- Y2ZnSi2 (space group Immm): DFT-HSE06 formation energy per atom -0.71 eV per atom
- CoRuAg (space group I4mm, No. 107): DFT-r2SCAN formation energy per atom 0.40 eV per atom
- Sc6As2PSe3 (space group C2/m, No. 12): PET-MAD-S 1.6 (machine-learned potential) formation energy per atom -1.76 eV per atom
- Na2LaBiTe4 (space group P2/m, No. 10): PET-MAD-S 1.6 (machine-learned potential) formation energy per atom -1.16 eV per atom
- InGa2Al3P6 (space group P3m1): GAM (remark: doubtful: it includes the strain energy of another functional's geometry) formation energy per atom -0.11 eV per atom
- SrInAlSe4 (space group P4/nbm, No. 125): DFT-PBEsol formation energy per atom -1.12 eV per atom
- Sc2ZrPd3 (space group P4/mmm, No. 123): DFT-HSE06 (remark: doubtful: it includes the strain energy of another functional's geometry) formation energy per atom -0.92 eV per atom
- Hf2WNi (space group P4/mmm, No. 123): DFT-r2SCAN formation energy per atom -0.14 eV per atom